Simulation summary

Compound	System	Functional	Remark	Result
bare cubic TaN(100), distorted	Sn atom (in ClSn; bonded to Cl, and to Ta of the surface) of reacted SnCl4 (split into Cl2Sn (on Ta) and 2 × Cl (on Ta)), coverage 0.65 per nm²	PBEsol ΔSCF on r2SCAN+rVV10 geometries	its lab check passed, but had no case like this; the thin slab distorts; the surface is metastable, as it has a lower form; the slab is probably too thin, so it may be 0.4 eV off; its calibration, in a metal, may not carry over; other products may be lower	Sn 3d5/2 core-level binding energy (CLBE, Fermi-level reference, aligned to one measured peak) 485.50 eV
SnO$_2$(110) (rutile, fluorinated, 4.7 terminal F nm⁻² + 4.7 bridging F nm⁻²)	surface Sn atom (bonded to 5 O, and to O of the adsorbate; 1.9 Å below the adsorbate-free surface's top heavy atom) beside reacted MoO2Cl2 (turned into Cl2FMoO2 (with F from the slab, on F and Sn)), coverage 0.78 per nm²	PBEsol ΔSCF on r2SCAN+rVV10 geometries	its lab check passed, but had no case like this; its calibration, in a metal, may not carry over; other products may be lower	Sn 3d5/2 binding energy (referenced to the vacuum level of the adsorbate-free surface, calibrated to one measured line) 494.12 eV